[r²SCAN ΔSCF on r²SCAN+rVV10 geometries] clean C54-TiSi₂(001), surface Ti atom (bonded to 7 Si, and to O of the adsorbate; 0.1 Å above the adsorbate-free surface's top heavy atom) beside intact adsorbed AlMe2(OiPr), coverage 0.64 per nm² (remark: its lab check passed, but had no case like this; the thin slab distorts; the surface is metastable, as it has a lower form; a bond of the surface opens): Ti 2p3/2 BE shift from the substrate signal = 0.82 eV, initial-state Ti 2p3/2 chemical shift referenced to the substrate signal = 1.16 eV, Ti 2p3/2 final-state shift vs. the substrate line = -0.34 eV